Computed values

compound  system  method  remark  result
gaseous TaCl2(OEt)  name: dichloro(ethoxo)tantalum  ωB97M-V//ωB97X-D3(BJ)  -  Ta 5d character of the excess-electron orbital in the relaxed anion 50 %; Ta 6s character of the excess-electron orbital in the relaxed anion 42 %; proportion of the added electron's orbital lying outside the occupied shells of the free atoms at the optimized anion geometry 5 %; RMS radius of the excess-electron orbital in the relaxed anion 2.0 Å
gaseous Ta(NtBu)Cl  name: (tert-butylimido)chlorotantalum  ωB97M-V//ωB97X-D3(BJ)  -  Ta 5d character of the excess-electron orbital in the relaxed anion 86 %; Ta 6s character of the excess-electron orbital in the relaxed anion 13 %; RMS radius of the excess-electron orbital in the relaxed anion 1.5 Å
gaseous Ta(SiH3)Cl4  name: tetrachloro(silyl)tantalum  ωB97M-V//ωB97X-D3(BJ)  -  Ta 5d character of the excess-electron orbital in the relaxed anion 73 %; Cl 3p character of the excess-electron orbital in the relaxed anion 20 %; proportion of the added electron's orbital lying outside the occupied shells of the free atoms at the optimized anion geometry 6 %; RMS radius of the excess-electron orbital in the relaxed anion 1.7 Å
gaseous TaOF  name: fluorooxotantalum  ωB97M-V//ωB97X-D3(BJ)  -  Ta 5d character of the excess-electron orbital in the relaxed anion 75 %; Ta 6s character of the excess-electron orbital in the relaxed anion 14 %; proportion of the added electron's orbital lying outside the occupied shells of the free atoms at the optimized anion geometry 7 %; RMS radius of the excess-electron orbital in the relaxed anion 1.5 Å
gaseous TaBr  name: tantalum monobromide  ωB97M-V//ωB97X-D3(BJ)  -  Ta 5d character of the excess-electron orbital in the relaxed anion 92 %; Br 4p character of the excess-electron orbital in the relaxed anion 4 %; RMS radius of the excess-electron orbital in the relaxed anion 1.5 Å
gaseous TaCl3(NMe2)  name: trichloro(dimethylamido)tantalum  ωB97M-V//ωB97X-D3(BJ)  a ground state's spin is unsure; spin-contaminated  Ta 5d character of the excess-electron orbital in the relaxed anion 72 %; Ta 6s character of the excess-electron orbital in the relaxed anion 18 %; Cl 3p character of the excess-electron orbital in the relaxed anion 5 %; RMS radius of the excess-electron orbital in the relaxed anion 1.7 Å
gaseous TaBr4  name: tantalum tetrabromide  ωB97M-V//ωB97X-D3(BJ)  -  Ta 5d character of the excess-electron orbital in the relaxed anion 70 %; Br 4p character of the excess-electron orbital in the relaxed anion 24 %; proportion of the added electron's orbital lying outside the occupied shells of the free atoms at the optimized anion geometry 6 %; RMS radius of the excess-electron orbital in the relaxed anion 1.8 Å
gaseous TaCl3(OiPr)  name: trichloro(isopropoxo)tantalum  ωB97M-V//ωB97X-D3(BJ)  spin-contaminated  Ta 5d character of the excess-electron orbital in the relaxed anion 71 %; Ta 6s character of the excess-electron orbital in the relaxed anion 26 %; RMS radius of the excess-electron orbital in the relaxed anion 1.6 Å